First-principles data

r²SCAN gives an O atom (bonded to 2 Ga and 1 Zn; 2.87 Å from the defect) at an O vacancy holding one H (charge +1; as H on metal; the missing O was bonded to 2 In, 1 Ga and 1 Zn; nearest metals Ga at 2.0 Å, In at 2.0 Å, In at 2.5 Å, Zn at 2.8 Å and Zn at 3.5 Å) in amorphous InGaZnO4 of low density (4.75 g/cm³) (remark: such values missed their lab check; a learned potential made the glass) a ¹⁷O C_Q of 4.92 MHz and an asymmetry ηQ of the quadrupole coupling tensor of 0.57.